Computed values

compound, symmetry, case, method, result
Zn3Se2Te, P3m1, -, DFT (PBEsol), softest optical mode frequency at q = 0 (negative if unstable) 28.15 cm^-1
PdFeOTe, P4/nmm, -1% [110] uniaxial strain, DFT (PBEsol), softest optical mode frequency at q = 0 (negative if unstable) 34.76 cm^-1
Ti2NbSn, Fm-3m, -, DFT (PBEsol), softest optical mode frequency at q = 0 (negative if unstable) 155.3 cm^-1; total EPC strength λ 0.388; electronic mean free path at room temperature 3.906 nm
Ta2TiIr, Fm-3m, -, DFT-LDA, softest optical mode frequency at q = 0 (negative if unstable) 158.6 cm^-1
ScAlN2, R3m, biaxially strained by +2% in the (0001) plane, PET-OMAD-S (machine-learned potential), softest optical mode frequency at q = 0 (negative if unstable) 178.3 cm^-1; mean κ_lat (T = 300 K) 65.63 W/m-K; lattice contribution to the thermal conductivity normal to the c axis at room temperature 74.15 W/m-K; lattice thermal conductivity κL along c at room temperature 48.59 W/m-K; average κL at room temperature (isotopically pure) 65.68 W/m-K
RbSrH2F, P4/mmm, -, PET-MAD-S 1.6 (machine-learned potential), softest optical mode frequency at q = 0 (negative if unstable) -26.81 cm^-1
TlRbBi2S4, C2, in the unit cell of CsRbBi2S4, HSE06 hybrid DFT, softest optical mode frequency at q = 0 (negative if unstable) -45.51 cm^-1
CaRhNiGe2, I-4m2, -, r2SCAN meta-GGA, softest optical mode frequency at q = 0 (negative if unstable) 125.7 cm^-1
TiAsH, F-43m, -, BLYP, softest optical mode frequency at q = 0 (negative if unstable) -437.4 cm^-1
Sc2GaAl3N6, P3m1, -, r2SCAN meta-GGA, softest optical mode frequency at q = 0 (negative if unstable) 103.9 cm^-1; mean κ_lat (T = 300 K) 11.29 W/m-K; lattice contribution to the thermal conductivity normal to the c axis at room temperature 12.76 W/m-K; average κL at room temperature (isotopically pure) 11.33 W/m-K
HfVSe2Te2, P2/m, -, r2SCAN+D3(BJ), softest optical mode frequency at q = 0 (negative if unstable) 72.65 cm^-1
hcp Ag, -, applied [0001]–[11-20] shear of +2.25%, SCC-DFTB (tight binding), softest optical mode frequency at q = 0 (negative if unstable) 39.13 cm^-1
SbNbO4, Cmc21, -, HSE06 hybrid DFT, softest optical mode frequency at q = 0 (negative if unstable) 69.20 cm^-1
CsScS2, P63/mmc, -, MACE-MPA-0+D3(BJ) (machine-learned potential), softest optical mode frequency at q = 0 (negative if unstable) 52.70 cm^-1
ZnGa2S2Te2, C2, -, DFT-LDA, softest optical mode frequency at q = 0 (negative if unstable) 66.66 cm^-1
TaNb2Pd3, P4/mmm, -, DFT (PBEsol), softest optical mode frequency at q = 0 (negative if unstable) 77.70 cm^-1; basal-plane resistivity due to electron-phonon scattering at room temperature 14.71 μΩ cm; phonon-limited electrical resistivity ρc at room temperature 13.75 μΩ cm; total EPC strength λ 0.497; electronic mean free path at room temperature 5.588 nm